First-principles data

Crystal & Space group & Case & Method & Remark & Log10 of the solubility in B atoms per host atom (100 °C) & Log10 of the solubility in B atoms per host atom (400 °C) & Log10 of the solubility in B atoms per host atom (800 °C) \\
\hline
Nb₄N₃ & No. 139 & interstitial B atom, P_B₂H₆ = P_H₂ = 1 bar, solid solution only, compounds not considered & r2SCAN & not checked against measurements; beyond the dilute limit, so only a formal value & 14.9 & 10.1 & 8.0 \\